Calculated properties

Formula & System & Functional & Remark & Decades of uptake selectivity, oxidised W over SiOCH, at 250 °C & Decades of uptake selectivity, oxidised W over SiOCH, at 350 °C \\
\hline
amorphous WO3 with 4.1 OH per nm² (a model of tungsten's native oxide) versus methylated amorphous SiO2 (a model of SiOCH), with 2.8 Si-CH3 and 1.4 OH per nm² & initial uptake of bis(ethylcyclopentadienyl)ruthenium after the inhibitor bis(dimethylamino)dimethylsilane (100 Pa; a layer with a one-molecule gap in each cell wherever it stays, which leaves SiOCH with none), precursor at 10 Pa & transition-state theory on HSE06-D3(BJ)//r2SCAN+rVV10 (no better than guessing on published processes) & r2SCAN+rVV10 missed its lab check on sticking probabilities; first steps on ideal surfaces, not a film's selectivity; one patch of a glass that a learned potential made; the slab may have a lower form; this approach missed its lab check on selectivity; uptake on SiOCH may be too high; uptake on oxidised W is rough & 3.7 & 2.3 \\